{"compound": "OH-terminated amorphous SiO₂ (4.1 OH nm⁻²)", "system": "tricarbonyl(trimethylenemethane)ruthenium adsorbed on a full inhibitor layer of butyltrihydroxysilane (bound by Si(nBu)(OH)3 + H* → SiC4H11O2* + H2O; 2.8 per nm²), less one molecule per cell,, simulation cell cross-section 1.45 nm²", "method": "rev-vdW-DF2//r2SCAN+rVV10", "remark": "not checked against measurements; one patch of a glass that a learned potential made; the slab has a lower form", "molecular adsorption energy (negative if bound) [eV]": -0.56}